Computed values

With DFT-r2SCAN, we obtain for BC₂N [R3m, No. 160] a shear elastic modulus of 462 GPa and a Young's modulus of 1006 GPa. Experiment gives BC2N (cubic (c-BC2N)) a shear modulus of 238 GPa (polycrystal, nanostructure, nanocrystalline, Brillouin scattering). With DFT-r2SCAN, we obtain for BaRu2O5 [Cmmm] a shear elastic modulus of 96 GPa and a Young's modulus of 244 GPa. Calculations on Al₄Fe₄Ge [P4/m, No. 83] with DFT-r2SCAN yield a shear elastic modulus of 64 GPa and a Young's modulus of 157 GPa. With r2SCAN+rVV10, we obtain for Si₂O₃NH [R3m, No. 160] a shear elastic modulus of 28 GPa and a Young's modulus of 61 GPa. Calculations on Mg2TiS4 [Cmmm] with DFT-r2SCAN yield a shear elastic modulus of 39 GPa and a Young's modulus of 97 GPa. With DFT-r2SCAN, we obtain for Ru₇B₃ [P6₃mc, No. 186] a shear elastic modulus of 117 GPa and a Young's modulus of 312 GPa. With DFT-r2SCAN, we obtain for MnTi₇HfB₁₈ [R3m, No. 160] a shear elastic modulus of 246 GPa and a Young's modulus of 554 GPa. With r2SCAN+rVV10, we obtain for Mn₅TeCl₉ [P2₁2₁2, No. 18] a shear elastic modulus of 21 GPa and a Young's modulus of 55 GPa. With r2SCAN+U, we obtain for GeVO₄ [P4̄2₁m, No. 113] a shear elastic modulus of 144 GPa and a Young's modulus of 364 GPa. Calculations on IrFe [Pm3̄m, No. 221] with DFT-r2SCAN yield a shear elastic modulus of 96 GPa and a Young's modulus of 255 GPa. With DFT-r2SCAN, we obtain for L10 AlMn a shear elastic modulus of 83 GPa and a Young's modulus of 193 GPa. Calculations on CsCd4Fe5S12 [P1] with DFT-r2SCAN yield a shear elastic modulus of 15 GPa and a Young's modulus of 38 GPa. With r2SCAN+U, we obtain for ScFeCoO₄ [R3m, No. 160] a shear elastic modulus of 60 GPa and a Young's modulus of 162 GPa. Calculations on In₅Rh₂Co₈Ti₅ [I4/mmm, No. 139] with DFT-r2SCAN yield a shear elastic modulus of 85 GPa and a Young's modulus of 217 GPa. Calculations on Fe₉(OH)₂₇·5H₂O [P1, No. 1] with r2SCAN+U+rVV10 yield a shear elastic modulus of 39 GPa and a Young's modulus of 97 GPa. With DFT-r2SCAN, we obtain for Co₇Sm₅BH₉ [P4/nmm, No. 129] a shear elastic modulus of 52 GPa and a Young's modulus of 131 GPa. Calculations on Fe₃CoN₄ [P4̄3m, No. 215] with DFT-r2SCAN yield a shear elastic modulus of 55 GPa and a Young's modulus of 148 GPa. With DFT-PBEsol, we obtain for Sc6Ga2BC [Fm-3m] a shear elastic modulus of 71 GPa and a Young's modulus of 171 GPa. Calculations on PdFeF₅ [C2/c, No. 15] with r2SCAN+U yield a shear elastic modulus of 33 GPa and a Young's modulus of 81 GPa. With DFT-r2SCAN, we obtain for α-Mg₂P₂O₇ [P2₁/c, No. 14] a shear elastic modulus of 68 GPa and a Young's modulus of 171 GPa. With r2SCAN+U, we obtain for WTiF₆ [P1̄, No. 2] a shear elastic modulus of 19 GPa and a Young's modulus of 45 GPa. Calculations on Ba2Fe3IrAs4 [P4/nmm] with DFT-r2SCAN yield a shear elastic modulus of 32 GPa and a Young's modulus of 82 GPa. With DFT-r2SCAN, we obtain for Hf5CuAs3 [P63/mcm] a shear elastic modulus of 78 GPa and a Young's modulus of 199 GPa. Calculations on TiGe₂O₆ [Pnnm, No. 58] with r2SCAN+U yield a shear elastic modulus of 138 GPa and a Young's modulus of 349 GPa.